First-principles data

V2NAs (space group P63/mmc), (11-20) surface, 4.6 Å film; PBEsol; specific surface energy 1.80 J/m²
(010)-oriented K₂S₂O₅ surface (space group P2₁/m, #11), t_film = 12.3 Å; vdW-DF2 (remark: doubtful: it includes the strain energy of another functional's geometry); specific surface energy 0.38 J/m²
MgZrCo (space group Cmcm), (110) surface, 12.4 Å film; BEEF-vdW (remark: doubtful: it includes the strain energy of another functional's geometry); specific surface energy 1.68 J/m²
(112̄0)-oriented V₂Fe surface (space group P3̄m1, #164), t_film = 8.1 Å; r2SCAN; specific surface energy 3.07 J/m²
(112̄0)-oriented TiNb₃C₂As₂ surface (space group P3m1, #156), t_film = 6.5 Å; r2SCAN; specific surface energy 2.35 J/m²
(010)-oriented Mg₂Pd₃Zn₄ surface (space group C2/m, #12), t_film = 5.9 Å; PBEsol; specific surface energy 1.36 J/m²
(100)-oriented LaTl₅Te₄ surface (space group C2/m, #12), t_film = 9.9 Å; PBEsol; specific surface energy 0.13 J/m²
(010)-oriented Ag₅Cu₄ surface (space group Fmmm, #69), t_film = 4.0 Å; MEAM (force field); specific surface energy 1.07 J/m²